Simulation summary

Within LDA, orthorhombic TaVNi6 in #65 is found to have a density of states within about 0.2 eV of the Fermi energy of 0.520 states/eV per atom.

orthorhombic ordered Mg0.25Cd0.5Hg0.25Se in #38 was studied in r²SCAN, where its direction-averaged hole mass mh (harmonic mean) equals 0.225 m_e.

Within r²SCAN, monoclinic ordered Ga0.25Al0.25In0.5N in #7 is found to have an average high-frequency dielectric constant of 5.931 and a static refractive index n(0) averaged over directions of 2.436.

orthorhombic CoPS in #31 (+1% uniaxial strain parallel to [100]) was studied in LDA, where its mean atomic volume equals 12.9 A^3/atom.

orthorhombic Ti3Fe6In2Ga in #71 was studied in LDA, where its density of states within about 0.4 eV of the Fermi energy equals 1.016 states/eV per atom, its spin polarization near the Fermi level equals -43.52 % and its largest local magnetic moment (spin contribution) equals 0.549 Bohr magnetons.

Within PBEsol, hexagonal Sr2Si3Al in #187 (in the unit cell of Sr2Ga3Al) (remark: doubtful) is found to have a density of states within about 0.2 eV of the Fermi energy of 0.493 states/eV per atom.

Within LDA, PbGeSi2O8 in Immm is found to have a direction-averaged hole mass mh (harmonic mean) of 1.367 m_e.

Within r²SCAN, hexagonal B4AsP3 in #186 is found to have a me* of 0.29 m_e.

Within MS-B86bl, tetragonal Ti2Ru3Al in #123 ((001) plane strained biaxially by +2.4%) is found to have a density of states within about 0.2 eV of the Fermi energy of 0.461 states/eV per atom, an energy difference ΔE with respect to the unstrained lattice of 20.67 meV/atom and a mean in-plane stress σ∥ (positive = tensile) of 10.27 GPa.

Within r²SCAN, hexagonal Zn3GaAl in #186 is found to have an enthalpy of formation of 0.06 eV/atom.

Within optB86b-vdW+SOC, monoclinic Pd5IrAg2 in #10 is found to have a density of states within about 0.2 eV of the Fermi energy of 1.142 states/eV per atom.

triclinic BaSrAgAuO4 in #2 was studied in HSE06 (remark: doubtful), where its direction-averaged hole mass mh (harmonic mean) equals 0.580 m_e.

tetragonal Ag2HgZrTe4 in #121 was studied in PBEsol (remark: doubtful: the gap is so narrow that the bands may be inverted), where its direction-averaged hole mass mh (harmonic mean) equals 0.707 m_e.

Within CAM-B3LYP, rhombohedral ordered Mg0.4Zn0.6S0.2Te0.8 in #160 ((11-20) plane strained biaxially by +1.5%) is found to have a calculated Eg of 4.41 eV.

Within MS1, monoclinic BiAs2PS6 in #6 (remark: doubtful: it includes the strain energy of another functional's geometry) is found to have an excess enthalpy over a mechanical mixture of P21/m BiAs3S6 and P21/m BiP3S6 of -4.143 meV/atom.

Within PBEsol, monoclinic Y4CSeS2 in #10 is found to have an enthalpy of formation of -1.71 eV/atom.